{"formula": "SnO₂", "sg": "No. 136", "case": "constrained to the RuO₂ lattice", "xc": "GGA-PBEsol", "calculated energy band gap [eV]": 3.01, "experiment": "unstrained SnO2 (rutile, P42/mnm): band gap = 3.5 eV"}
{"formula": "ordered ZnS₀.₅Te₀.₅", "sg": "No. 160", "case": "under uniaxial strain of +0.75% in the [0001] direction", "xc": "HSE", "calculated direct gap E_g,dir [eV]": 1.206}